Compound & Symmetry & Functional & Near-Fermi-level density of states (DOS, window half-width ≈ 0.2 eV) [states/eV per atom] \\
\hline
Ga2Al2PBi3 & No. 160 & DFT (r2SCAN) & 0.072 \\
Ti3VC2Sb2 & No. 156 & DFT (LDA) & 0.527 \\